First-principles data

At the B3LYP-D4/C-PCM level, the second intermediate in the aqueous cleavage of the Si-Si bond of Si(SiH3)2F-SiH3 (a cluster model of silicon) by F⁻ with NH4⁺ (3 further explicit waters, etchant at 1 mol/L, its parts already together, associative path; at this point: with the bond broken and a new group on the center) shows a Si-Si distance (bond to the leaving group) of 4.070 Å.